r²SCAN+rVV10 run on K2Pd2Sn in Immm finished: volume = 26.8 Å³ per atom
DFT-HSE06 run on AgGaSeTe in Cc, monoclinic finished: energy of formation = -0.48 eV per atom